Simulation summary

Within r2SCAN meta-GGA, CdInBr3 [Pnma] is found to have a volumetric mass density of 5.01 g/cm^3, a formation energy ΔEcp relative to the most competing phases of 0 meV atom⁻¹ and a cohesive energy of 2.43 eV atom⁻¹.

Within r2SCAN+rVV10, orthorhombic K₂Ag₂GeS₄ [Fddd, orthorhombic] is found to have a volumetric mass density of 3.78 g/cm^3, a formation energy ΔEcp relative to the most competing phases of -12 meV atom⁻¹ and a cohesive energy of 3.52 eV atom⁻¹.

Within r2SCAN meta-GGA, V3Ga [Fm-3m] (no spin) is found to have a volumetric mass density of 6.87 g/cm^3, a cohesive energy of 4.37 eV atom⁻¹ and a N(EF) of 0.519 per eV per atom. In the lab, V3Ga (Pm-3n) shows a density of 6.64 g/cm³ (x-ray lattice parameters).

Within rev-vdW-DF2, monoclinic PbSe₃ [P2₁/m, monoclinic] (non-spin-polarized) is found to have a volumetric mass density of 6.30 g/cm^3.

Within r2SCAN meta-GGA, triclinic Zr₇Ta₈VC₁₆ [P1̄, triclinic] is found to have a volumetric mass density of 10.23 g/cm^3, a formation energy ΔEcp relative to the most competing phases of 25 meV atom⁻¹, a cohesive energy of 8.03 eV atom⁻¹ and a N(EF) of 0.26 per eV per atom.

monoclinic Y₂O₂(TeO₃) [P2₁/c, monoclinic] was studied in r2SCAN meta-GGA, where its volumetric mass density equals 4.87 g/cm^3, its formation energy ΔEcp relative to the most competing phases equals 47 meV atom⁻¹ and its cohesive energy equals 5.96 eV atom⁻¹.

triclinic Li₄Ge₅O₁₂ [P1̄, triclinic] was studied in r2SCAN+rVV10, where its volumetric mass density equals 4.73 g/cm^3, its formation energy ΔEcp relative to the most competing phases equals 13 meV atom⁻¹ and its cohesive energy equals 4.95 eV atom⁻¹.

tetragonal SrGaAlSe₄ [P4/nbm, tetragonal] was studied in r2SCAN meta-GGA, where its volumetric mass density equals 4.38 g/cm^3, its formation energy ΔEcp relative to the most competing phases equals 8 meV atom⁻¹ and its cohesive energy equals 3.97 eV atom⁻¹.

Within r2SCAN meta-GGA, rhombohedral RbLaO₂ [R3̄m, rhombohedral] is found to have a volumetric mass density of 5.38 g/cm^3, a formation energy ΔEcp relative to the most competing phases of -102 meV atom⁻¹ and a cohesive energy of 5.42 eV atom⁻¹.

Within r2SCAN+rVV10, tetragonal PrAuSb₂ [P4/nmm, tetragonal] is found to have a volumetric mass density of 9.47 g/cm^3, a formation energy ΔEcp relative to the most competing phases of 33 meV atom⁻¹ and a N(EF) of 0.30 per eV per atom.

Within r2SCAN+rVV10, orthorhombic TiTa₆Re₅ [Cmmm, orthorhombic] is found to have a volumetric mass density of 17.69 g/cm^3, a formation energy ΔEcp relative to the most competing phases of 27 meV atom⁻¹, a cohesive energy of 8.35 eV atom⁻¹ and a N(EF) of 0.44 per eV per atom.

Ca2TiO4 [I4/mmm] was studied in r2SCAN meta-GGA, where its volumetric mass density equals 3.69 g/cm^3, its formation energy ΔEcp relative to the most competing phases equals 44 meV atom⁻¹ and its cohesive energy equals 6.22 eV atom⁻¹.